{"compound": "trigonal AgRbSiF6", "space_group": "P312", "method": "GGA-PBEsol", "stiffness matrix element C33 [GPa]": 24.15, "stiffness matrix element C44 [GPa]": 10.97, "longitudinal sound velocity v_l (polycrystalline) [km/s]": 3.248}
{"compound": "Pt2Co5Ni3", "space_group": "P3m1", "method": "GGA-PBEsol", "volume per atom [Å³ per atom]": 11.6}
{"compound": "rhombohedral InScS2", "space_group": "R3m", "method": "HLE17", "calculated E_g^dir [eV]": 1.655}
{"compound": "tetragonal Cd8Ni", "space_group": "I4/mmm", "method": "GGA-PBEsol", "density of states within about 0.2 eV of the Fermi energy [states/eV per atom]": 0.395}
{"compound": "monoclinic Zn2Cu4SiGeSe6Te2", "space_group": "Pm", "system": "[010], [100] shear strain component = +1.8%", "method": "GAM", "ΔE vs. the undeformed cell [meV atom⁻¹]": 0.647, "shearing stress [GPa]": 0.470}
{"compound": "Ni2GeS4", "space_group": "Fd-3m", "system": "-3% biaxial strain in the (001) plane", "method": "HSE06 hybrid DFT", "remark": "doubtful: the cells may differ in a second way, such as a distortion that only some of them made, so their differences needn't come from the stated change", "volume per atom [Å³ per atom]": 18.6}
{"compound": "D019 Co3W", "method": "GGA-PBEsol", "magnetization M [Bohr magnetons per atom]": 0.19}
{"compound": "hexagonal Bi2ZnTi6", "space_group": "P-62m", "system": "in the Zr6ZnBi2 lattice", "method": "r2SCAN meta-GGA", "density of states within about 0.2 eV of the Fermi energy [states/eV per atom]": 0.864}